Computed values

formula	symmetry	system	method	remark	result
TaTiMg	P4/nmm, tetragonal	scandium-for-tantalum substitution (ScTa), 1/8 substitution	r2SCAN+SOC	doubtful: it includes the strain energy of another functional's geometry	substitution energy E<sub>sub</sub> 0.63 eV
AgFeSc<sub>2</sub>(110) surface	P4/mmm, tetragonal	t<sub>film</sub> = 8.8 Å	GGA-PBEsol	doubtful	work function 3.84 eV
Ba3GeO	Pnma	(001) surface, 11.2 Å film	r²SCAN	-	ionisation energy 1.77 eV
PtCoIr<sub>2</sub>(110) surface	P4mm, tetragonal	t<sub>film</sub> = 5.7 Å	r²SCAN	doubtful: it includes the strain energy of another functional's geometry	surface energy per unit area 2.65 J m-2
AlAu<sub>2</sub>(010) surface	Cmc2<sub>1</sub>, orthorhombic	t<sub>film</sub> = 17.7 Å	r²SCAN	-	surface energy per unit area 1.21 J m-2
Mg<sub>2</sub>HgCd<sub>3</sub>O<sub>6</sub>	P1, triclinic	-	revTPSS	doubtful: it includes the strain energy of another functional's geometry	formation energy referenced to the Cmc21 phases of Hg<sub>2</sub>MgO<sub>3</sub> and Cd<sub>2</sub>MgO<sub>3</sub> -1.180 meV atom⁻¹
Cu<sub>2</sub>SiSeTe<sub>2</sub>	Cmc2<sub>1</sub>, orthorhombic	-	M06-SX	-	strong-absorption onset (α = 10 μm⁻¹) 1.828 eV; reflectance R at λ = 589 nm 36.99 %; refractive index at 589 nm 3.643; extinction coefficient k at 589 nm 1.253; refractive index at 193 nm 2.190; extinction coefficient k at 193 nm 1.725
Ca2Ni3P4	P-4m2	Co substituting for Ni (site 1 of 3), 1 in 12	r²SCAN	-	substitution energy E<sub>sub</sub> 0.42 eV
calcium nitride chloride (Ca<sub>2</sub>NCl)	P6<sub>3</sub>/mmc, hexagonal	(11-20) facet, t<sub>film</sub> = 3.6 Å	HSE	-	conduction band minimum below the vacuum level 1.45 eV
SnNi<sub>6</sub>TeSe	I4mm, tetragonal	-	GGA-PBEsol	-	formation energy from the elements -0.25 eV/atom
ordered Hf<sub>0.25</sub>Ti<sub>0.75</sub>MoC<sub>2</sub>	P-1, triclinic	nitrogen-for-carbon substitution (NC) (site 2 of 3), 1/24 substitution	r2SCAN+SOC	-	DOS within ~0.4 eV of E<sub>F</sub> 0.294 states/eV per atom
Ru<sub>5</sub>VTa<sub>2</sub>	Pbam, orthorhombic	hafnium-for-vanadium substitution (Hf<sub>V</sub>), 1/4 substitution	r²SCAN	-	lattice parameter a 5.368 Å; length of lattice vector b 10.38 Å; c lattice constant 4.249 Å; doped-site bond distance d<sub>avg</sub>, averaged over the 8 nearest neighbours 2.660 Å; change in average atomic volume 1.415 %
Cu<sub>2</sub>Nb(101) surface	I4/mmm, tetragonal	t<sub>film</sub> = 10.5 Å	HSE12s	doubtful: it includes the strain energy of another functional's geometry	surface energy per unit area 1.95 J m-2
monoclinic tungsten diphosphide(110) surface	-	t<sub>film</sub> = 8.7 Å	r2SCAN+SOC	-	DOS within ~0.2 eV of E<sub>F</sub> 0.438 states/eV per atom
ThBaSb<sub>2</sub>(11-20) surface	R-3m, rhombohedral	t<sub>film</sub> = 9.2 Å	r²SCAN	-	mean nearest-neighbor separation 3.170 Å; vertical distance between the film's topmost and bottommost nuclei 7.122 Å; shortest interatomic distance 3.043 Å
GaRh<sub>4</sub>Sc<sub>3</sub>	R-3m, rhombohedral	neutral gallium vacancy defect (VGa), 32-atom simulation cell	optPBE-vdW	-	DOS within ~0.4 eV of E<sub>F</sub> 0.332 states/eV per atom
AlNiIrY<sub>2</sub>(100) surface	Imm2, orthorhombic	t<sub>film</sub> = 4.1 Å	r²SCAN	-	work function 3.22 eV
Hf3Ru4Ge	Pmmm	-	r2SCAN+SOC	-	DOS within ~0.4 eV of E<sub>F</sub> 0.228 states/eV per atom
WTe<sub>3</sub>O<sub>12</sub>	R-3, rhombohedral	-	GGA-PBEsol	-	electron effective mass m* 0.50 m₀
wolframite-type indium vanadate	P2/c, monoclinic	gallium-for-vanadium substitution (Ga<sub>V</sub>), 1/4 substitution	PBEsol+SOC	-	net spin magnetization integrated over the cell 2 Bohr magnetons; max. atomic spin moment m<sub>s</sub> 0.513 Bohr magnetons; maximum on-site orbital magnetic moment (absolute value) 0.002 Bohr magnetons
GaMg<sub>3</sub>	Pmmn, orthorhombic	mercury-for-gallium substitution (HgGa), 1/8 substitution	HSE	-	DOS within ~0.4 eV of E<sub>F</sub> 0.332 states/eV per atom
SnPo(110) surface	F-43m, cubic	t<sub>film</sub> = 12.7 Å	PET-MAD-S 1.6 (machine-learned potential)	doubtful: the cells may differ in a second way, such as a distortion that only some of them made, so their differences needn't come from the stated change	surface energy per unit area 0.12 J m-2
Zn<sub>8</sub>Au<sub>3</sub>La<sub>3</sub>	P-1, triclinic	neutral interstitial gold (Au<sub>i</sub>), 28-atom simulation cell	SG4	-	DOS within ~0.4 eV of E<sub>F</sub> 0.501 states/eV per atom
Zn<sub>3</sub>BeSe<sub>4</sub>(100) surface	I-42m, tetragonal	t<sub>film</sub> = 5.5 Å	HSE	-	ionisation energy 6.34 eV